Simulation summary

r2SCAN gives amorphous Co87Zr13 (remark: a learned potential made the glass; some cells are partly ordered) a density of 8.50 g/cm³.
HSE06 predicts that iodine substituting for nitrogen in amorphous N57.14Si42.86 (mean across sites) (remark: this method failed its lab check in oxides; a learned potential made the glass; only 2 of 6 sites gave a value) has an effective correlation energy U (charge +1) of -1.25 eV.
r²SCAN+rVV10 predicts that amorphous ZnO-SnO2 (molar ratio 58:42) (remark: a learned potential made the glass) has a mean Born charge (O) of -2.07 e, a mean Born charge (Sn) of 3.99 e and a mean Born charge (Zn) of 2.19 e.
r²SCAN with HSE06's shift predicts that amorphous Al2O3–Ta2O5–SrO (47.1 mol% Al2O3, 21 mol% Ta2O5, 31.9 mol% SrO) (remark: a learned potential made the glass) has a calculated Tauc gap of 5.251 eV and a refractive index at 633 nm of 1.793.